[DFT-HSE06] cubic Y2O3 in Ia-3, Hf on Y's site, charge 0, spin 1/2, on the Y site with 6 O at a mean 2.28 Å, about C1 symmetry, nucleus: Y with 6 O at 2.24 to 2.38 Å, 3.81 Å from the atom with the most spin (remark: hardly checked against measurements for such a metal; the orbital term is left out, and may be large; the isotropic part lacks core polarization): ⁸⁹Y isotropic hyperfine coupling constant = -21.9 MHz, ⁸⁹Y uniaxial hyperfine constant (A∥ − a_iso)/2 = -2.64 MHz